Computed values

* La$_2$NaSi$_2$SBr (space group R3m, rhombohedral): PBEsol magnetization M 0.00 μB per atom
* Al2GeO5 (space group Cmcm): r2SCAN compression modulus 217 GPa
* MoOF3 (space group Cm): r2SCAN+U+rVV10 4-phonon to total scattering rate ratio τ$_{4ph}$⁻¹/τ$_{tot}$⁻¹ for heat-carrying modes (phonon BTE, r2SCAN+U, 300 K) 20.5 %, Λ$_{50}$ (r2SCAN+U phonon BTE, 300 K) 10.5 nm
* Nb$_5$Ta$_2$Zr (space group I4/mmm, tetragonal): PBEsol magnetization M 0.00 μB per atom
* RbTeO3 (space group I4mm): r2SCAN E$_{form}$ -1.34 eV per atom
* V5Ge3N (space group P63/mcm): r2SCAN rms electron velocity at the Fermi level 1.47 10⁵ m/s, unscreened plasma frequency along a 1.91 eV, b-axis plasma frequency 1.91 eV, plasma frequency along the c axis 1.95 eV
* Hf$_3$C$_2$N (space group Immm, orthorhombic): r2SCAN E$_{form}$ -1.43 eV per atom
* HfEr$_2$S$_5$ (space group C2/m, monoclinic): r2SCAN+rVV10 modulus of rigidity 28 GPa, modulus of elasticity 70 GPa
* HgSbP (space group P3m1, trigonal): rev-vdW-DF2 E$_{form}$ 0.11 eV per atom
* Ga$_2$CaN$_2$ (space group R$\bar{3}$m, rhombohedral): r2SCAN compression modulus 135 GPa
* MgGa2GeN4 (space group I-42m): Boltzmann equation in r2SCAN r2SCAN BTE coherent share of κ$_{lat}$ at room temperature 0.13 %, anisotropy factor κ$_{lat}$(max)/κ$_{lat}$(min) at room temperature from the BTE with the r2SCAN meta-GGA 1.01, minimum over directions of the r2SCAN lattice thermal conductivity (LTC) at room temperature 91.1 W/(m K), mean phonon Γ/ω at room temperature (r2SCAN BTE) 0.41 %, directionally averaged lattice thermal conductivity κ$_L$ at room temperature from the r2SCAN phonon BTE 91.29 W/(m K)
* Al$_2$GeTe (space group I$\bar{4}$2d, tetragonal): r2SCANh theoretical minimum vertical gap between the valence and conduction bands 1.77 eV, theoretical band gap with SOC 1.62 eV, ρ 3.97 g/cm^3, E$_{hull}$ (compound itself excluded from the hull) -10 meV atom⁻¹
* LiGe (space group P4/mmm), (101) surface: r2SCAN surface formation energy 0.62 J m⁻²
* Hf$_6$CI$_{12}$ (space group R$\bar{3}$, rhombohedral): HSE06 theoretical band gap E$_g$ 0.74 eV
* SnMo4Tc2Se8 (space group P-1): r2SCAN+rVV10 magnetization M 0.00 μB per atom
* Al$_3$MgSiP$_5$ (space group P1, triclinic): r2SCAN mean atomic volume 20.7 Å3/atom
* Ru3Ge4Sb3 (space group Im-3m): r2SCAN (remark: without spin-orbit coupling) theoretical band gap E$_g$ 0.07 eV
* SnZnAg$_2$Te$_4$ (space group I$\bar{4}$, tetragonal), temperature: 900, bands: hse06, carriers: holes, doping: 19: strained cells' levels (r2SCAN, without spin-orbit coupling) valence-band deformation potential 3.0 eV
* Y2Zr2O7 (space group P-1): DD-r2SCANH with spin-orbit coupling theoretical band gap E$_g$ 6.79 eV
* MoTiGdO$_6$ (space group P2$_1$/m, monoclinic): r2SCAN+U E$_{form}$ -3.00 eV per atom
* Hf$_4$NaS$_7$ (space group R3m, rhombohedral): r2SCAN+rVV10 mean atomic volume 20.5 Å3/atom
* RbK2Na9Bi4 (space group P4/mmm): r2SCAN+rVV10 α$_V$/3 at room temperature (r2SCAN, full QHA) 59.3 ppm/K, proportion of the positive part of the thermal expansion coefficient α at room temperature cancelled by phonons with Grüneisen parameter γ < 0, from the r2SCAN functional 0.00 %, adiabatic temperature rise per unit pressure at room temperature from dispersion-corrected r2SCAN 26.8 K/GPa
* ordered Mg$_{0.75}$Zn$_{0.25}$O (space group Pm$\bar{3}$m, cubic), temperature: 300: Boltzmann equation in PET-MAD, on a structure that the potential relaxed and DFT didn't mean lattice thermal conductivity κ$_L$ at room temperature (BTE, machine learning potential) 19.29 W/(m K), lattice thermal conductivity along the most conductive direction at room temperature from the Boltzmann transport equation with a machine-learned potential 19.29 W/(m K), κ$_L$ along the lowest-κ direction at room temperature (MLIP, BTE) 19.29 W/(m K), κ$_L$,max/κ$_L$,min at room temperature (MLIP, BTE) 1.00, Tr(κ$_L$)/3 of the isotope-pure crystal at room temperature from the phonon Boltzmann equation with an ML interatomic potential 20.03 W/(m K), MLIP-BTE average phonon linewidth normalized by frequency at room temperature 1.68 %
* Cd$_2$Pb$_3$O$_8$ (space group P6$_3$mc, hexagonal): HSE06 theoretical band gap E$_g$ 1.23 eV
* In$_4$BiLu$_3$Te$_6$Se$_2$ (space group R$\bar{3}$m, rhombohedral): r2SCAN with the gap of HSE06, with independent particles thin-film extinction coefficient (k) at λ = 365 nm 2.17, film refractive index at 365 nm 3.63
* Ni4V2O9 (space group P-3c1): r2SCAN+U ρ 5.48 g/cm^3, E$_{hull}$ (compound itself excluded from the hull) 70 meV atom⁻¹
* RuLa$_2$N$_3$ (space group C2/c, monoclinic), (0 4 1) surface: r2SCAN+rVV10 surface formation energy 1.28 J m⁻²
* Zr3AlSi2N (space group Fd-3m): r2SCAN ρ 5.63 g/cm^3, cohesive energy (E$_{coh}$) 5.95 eV per atom, electronic DOS g(E$_F$) 0.488 per eV per atom
* Bi$_2$AuHf$_5$ (space group I4/mcm, tetragonal): r2SCAN, with independent particles thin-film extinction coefficient (k) at λ = 193 nm 2.46, film refractive index at 193 nm 2.12, thickness for OD 3 at 193 nm 43 nm
* PtNiCo (space group Imm2, orthorhombic): r2SCAN mean atomic volume 12.4 Å3/atom
* CdZnSb4 (space group P41): HSE06 theoretical band gap E$_g$ 1.21 eV
* GaFeBi$_2$O$_6$ (space group R3, rhombohedral): r2SCANh mean atomic volume 12.3 Å3/atom